[DFT-PBEsol] LiSc4B4O2N (P-3m1): bulk elastic modulus = 159 GPa
[DFT (r2SCAN)] spinel AgIn5S8: bulk elastic modulus = 73 GPa